First-principles data

We ran r²SCAN on a neutral Si-on-Ti antisite in TiSi (space group Cmmm) (32-atom cell) and found that its N(E) within ~0.4 eV of EF is 0.549 states/eV per atom. When MgZrNi2In (space group Cmmm) is calculated with LDA, the N(E) within ~0.4 eV of EF is 0.595 states/eV per atom. When an In dopant on an Al site (site 1 of 2) in Al4Hf2C5 (space group R-3m) (25% In) is calculated with LDA, the N(E) within ~0.4 eV of EF is 0.133 states/eV per atom. We ran r²SCAN+rVV10 on Hf2Ti5N7 (space group C2/m) and found that its N(E) within ~0.4 eV of EF is 0.385 states/eV per atom. We ran GGA-PBE on Ta2CrWN4 (space group Pm) and found that its N(E) within ~0.4 eV of EF is 0.404 states/eV per atom, its spin polarisation near the Fermi level is 59.94 % and its largest single-site spin moment (m_max) is 1.634 μB. We ran revTPSS on a neutral vacant Al site (site 1 of 3) in InAl5 (space group C2/m) (36-atom cell) and found that its N(E) within ~0.4 eV of EF is 0.430 states/eV per atom. We ran LDA on a neutral Zn-on-Sn antisite defect in Ti4ZnSnN2 (space group P-6m2) (32-atom cell) and found that its N(E) within ~0.4 eV of EF is 0.493 states/eV per atom. When Co2NiSi6 (space group P-3m1) is calculated with AM05, the N(E) within ~0.4 eV of EF is 0.240 states/eV per atom. We ran r²SCAN on a neutral Ni-on-Si antisite (next to 2 Co, 2 Ni, 4 Si and 2 Ti) in Ti2CoNi3Si6 (space group Amm2) (24-atom cell) and found that its N(E) within ~0.4 eV of EF is 0.445 states/eV per atom. When cubic palladium diselenide is calculated with WC, the N(E) within ~0.4 eV of EF is 0.577 states/eV per atom. We ran GGA-PBEsol on In2Ga2PSb3 (space group R3m) and found that its N(E) within ~0.4 eV of EF is 0.049 states/eV per atom. We ran GGA-PBE on a neutral Mg-on-Sn antisite defect in MgSnBi2 (space group R3m) (28-atom cell) (remark: doubtful) and found that its N(E) within ~0.4 eV of EF is 0.361 states/eV per atom.